DFT results

PBEsol on HSE06 bands + spin-orbit coupling predicts that alpha-BeO (-1% uniaxial strain along [11-20]) has a mean mobility of electrons over crystal directions at 300 K of 449.7 cm2/V·s, a μ_e along the stress axis at 300 K of 432.2 cm2/V·s and a mean transverse electron mobility (⊥ to the loading axis, 300 K) of 458.4 cm2/V·s.